Computed values

compound & space group & system & theory & remark & result \\
\hline
Cr3FeCo4 & I4/mmm & -1.5% biaxial strain in the (001) plane & DFT-r2SCAN & doubtful & density of electronic states g(E) within roughly 0.4 eV on either side of the Fermi level 0.898 states/eV per atom; maximum site-projected spin moment 2.567 μB \\
CaCoY & Cmcm & FM ordering & DFT-r2SCAN & - & density of electronic states g(E) within roughly 0.4 eV on either side of the Fermi level 0.842 states/eV per atom; spin polarization near the Fermi level -17.66 %; maximum site-projected spin moment 1.394 μB \\